First-principles data

| Formula | Space group | Case | Functional | Remark | Result |
|---|---|---|---|---|---|
| K5H4F | R-3m | +3.6% shear strain between [0001] and [11-20] | r2SCAN | - | strain energy 1.216 meV/atom; shear stress τ 0.500 GPa |
| BaLaIr2Ge6 | Amm2 | - | MACE-MPA-0 (machine-learned potential) | - | VRH shear modulus G 43.52 GPa; Young's modulus (Voigt–Reuss–Hill average) 113.0 GPa; Poisson's ratio νH in the Hill approximation 0.298; longitudinal acoustic velocity (polycrystalline average) 4.183 km s⁻¹; transverse wave speed cT in a polycrystalline solid 2.242 km s⁻¹; Debye temperature (elastic) 270.1 K |
| PtPd₂Al | I4/mcm, #140 | - | r2SCAN | - | theoretical band gap 0.00 eV |
| Y₂O₂Te (yttrium oxytelluride) | I4/mmm, #139 | (110) in-plane biaxial strain of +0.8% | HSE06 | - | theoretical smallest direct gap 3.061 eV |
| Au₂WS₄ | I4̄2m, #121 | keeping the Ag₂WS₄ lattice | r²SCAN+rVV10 | - | average nearest-neighbor distance ⟨dNN⟩ 2.329 Å; mean distance d_avg of the 4 nearest atoms from the Au site 2.512 Å |
| V₃Fe | Pm3̄n, #223 | (001) in-plane biaxial strain of -1.5% | AM05 | - | electronic density of states near the Fermi level (within about 0.2 eV) 0.785 states/eV per atom; strain energy 8.987 meV/atom; average in-plane normal stress (+ tensile, − compressive) -7.953 GPa |
| Al₅Si | P6̄2m, #189 | - | HSE06 | - | volume 16.0 Å³ per atom |
| IrPTe | Pca21 | - | BEEF-vdW | - | hole conductivity effective mass (directional harmonic mean) 0.450 m_0 |
| Na₂ThSnS₄ | P2/m, #10 | - | r2SCAN | - | hole conductivity effective mass (directional harmonic mean) 0.774 m_0 |
| In₄AlAs₃Sb₂ | R3m, #160 | - | r²SCAN+rVV10+SOC | doubtful: it includes the strain energy of another functional's geometry | E_f -0.27 eV atom⁻¹ |
| Ti₃S₅Se | R3, #146 | - | LDA | - | E_f -1.43 eV atom⁻¹ |
| AlIn3NP3 | Cm | - | PET-MAD-S 1.6 (machine-learned potential) | - | volume 21.3 Å³ per atom |